Crystal	Space group	Theory	Result
ScTaRu₂	P4/mmm	DFT (r2SCAN)	total DOS at the Fermi energy calculated with SOC 0.19 per eV per atom; E_coh (SOC) 6.60 eV atom⁻¹
La2Ir4CuGe3	P-4m2	DFT (r2SCAN)	total DOS at the Fermi energy calculated with SOC 0.52 per eV per atom
Mg₆Ga₃Sn	P2₁/c	DFT (r2SCAN)	total DOS at the Fermi energy calculated with SOC 0.24 per eV per atom
MgHf₂Ag	P4mm	DFT (r2SCAN)	total DOS at the Fermi energy calculated with SOC 0.32 per eV per atom
HfCoPt₂	P4/mmm	DFT (r2SCAN)	total DOS at the Fermi energy calculated with SOC 0.22 per eV per atom; E_coh (SOC) 6.09 eV atom⁻¹
SrAu4Al8Si	I4/mmm	DFT (r2SCAN)	total DOS at the Fermi energy calculated with SOC 0.23 per eV per atom
Ta3NiC	Cmcm	DFT (r2SCAN)	total DOS at the Fermi energy calculated with SOC 0.72 per eV per atom; E_coh (SOC) 7.43 eV atom⁻¹
Y₂Rh₃Ir₃B₄	P2/m	DFT (r2SCAN)	total DOS at the Fermi energy calculated with SOC 0.34 per eV per atom; E_coh (SOC) 6.42 eV atom⁻¹
MnPd12Sn3	P4/mmm	DFT (r2SCAN)	total DOS at the Fermi energy calculated with SOC 0.50 per eV per atom
Ag6PaCl12	R-3	r²SCAN+rVV10	total DOS at the Fermi energy calculated with SOC 0.48 per eV per atom
Mg₂HfZrRh₄	P4/mmm	DFT (r2SCAN)	total DOS at the Fermi energy calculated with SOC 0.21 per eV per atom; E_coh (SOC) 5.38 eV atom⁻¹
Y₃IrSi₃	C2/m	DFT (r2SCAN)	total DOS at the Fermi energy calculated with SOC 0.49 per eV per atom; E_coh (SOC) 5.66 eV atom⁻¹
SrLaPt₄	F4̄3m	DFT (r2SCAN)	total DOS at the Fermi energy calculated with SOC 0.80 per eV per atom
Mg₂PtNpO₈	Cmmm	DFT (r2SCAN)	total DOS at the Fermi energy calculated with SOC 0.39 per eV per atom
YPtSi₂	Cmcm	DFT (r2SCAN)	total DOS at the Fermi energy calculated with SOC 0.30 per eV per atom; E_coh (SOC) 5.68 eV atom⁻¹
Sr₂RhAu₃Ga₄	P4̄m2	DFT (r2SCAN)	total DOS at the Fermi energy calculated with SOC 0.50 per eV per atom